Calculated properties

Q: What does r2SCAN give for Li5F3Cl2 (space group R-3m) (at 1.5 GPa)?
A: The volumetric change is -2.478 %.

Task: estimate the PBE result for TaNb2CN2 (space group Imm2, No. 44) ((010)-plane biaxial strain: -1%).
Answer: maximum distance from N to its first-shell neighbors 2.296 Å and out-of-plane strain normal to (010) 0.453 %